| Compound | Symmetry | Theory | Result |
|---|---|---|---|
| Mn5O9F | #1 | r2SCAN+U+rVV10 | effective hole mass in the layer plane 8.3 m0; density-of-states mass md* for holes 5.8 m0; effective valence band density of states (300 K) 3.5e+20 cm⁻³; splitting between the top valence band and the next same-spin band 0.84 eV; depth of the opposite-spin valence-band top below the VBM 1.20 eV |
| Eu2TiSbO7 | #46 | r²SCAN | volume per atom 12.8 Å³ per atom |